DFT results

In2GaN3 in Imm2 was studied in GGA-PBE, where its lowest zone-center optical phonon frequency (negative if imaginary) equals 105.1 cm-1. Within MACE-MPA-0 (machine-learned potential), TiFe3N in Pm-3m is found to have a lowest zone-center optical phonon frequency (negative if imaginary) of 89.47 cm-1. A free-standing 2D crystal of SnS2 (+0.75% equibiaxial in-plane strain) was studied in DFT-LDA, where its lowest zone-center optical phonon frequency (negative if imaginary) equals 196.8 cm-1. Within PET-MAD-S 1.6 (machine-learned potential), Sn4C3Ge in Amm2 is found to have a lowest zone-center optical phonon frequency (negative if imaginary) of 54.25 cm-1. Na3P in Fm-3m (on the lattice of Na3As) was studied in GGA-PBEsol, where its lowest zone-center optical phonon frequency (negative if imaginary) equals 88.12 cm-1. Within r²SCAN, Y2Si2O7 in P21/m is found to have a lowest zone-center optical phonon frequency (negative if imaginary) of 107.8 cm-1, an ε∞ (isotropic average) of 3.099 and a zero-frequency electronic refractive index (directional average) of 1.760. When Y2Si2O7 (phase not stated) is measured, the refractive index is 1.731 (at 589 nm, least principal value). Within PET-OMat-S (machine-learned potential), AgAuSn6Bi2 in P2 is found to have a lowest zone-center optical phonon frequency (negative if imaginary) of 23.00 cm-1. Al3Co in Pm-3m was studied in GGA-PBEsol, where its lowest zone-center optical phonon frequency (negative if imaginary) equals 152.1 cm-1.